Calculated properties

According to r²SCAN+rVV10, an F atom (bonded to N; one of 3 alike) of intact adsorbed NF3 on pristine β-Si3N4(0001) (coverage 0.67 × 10¹⁴ cm⁻²) (remark: the surface is metastable, as it has a lower form; at best metastable, as a reacted form is lower) has a F-N bond distance of 1.34 Å and a height above the topmost non-hydrogen atom of the adsorbate-free surface of 1.8 Å.